First-principles data

When a C atom (in C5H13AlO; bonded to H, O and 2 C) of reacted AlMe2(OiPr) (inserted into a surface Si-O bond) on dehydrated a-SiO₂ surface carrying free OH groups (1.4 per nm²) alongside strained, exposed Si atoms (areal coverage of 0.69 per square nanometer) is calculated with r2SCAN on r2SCAN+rVV10 geometries (remark: one small patch, and a learned potential made the glass; the surface is metastable, as it has a lower form; other products may be lower), the Bader charge of C (ground state) is 0.39 e, the Bader charge of C (with the core hole, counting its charge) is -0.61 e and the adsorbate's gain of Bader electrons with the core hole (which overstates the charge transfer) is 0.12.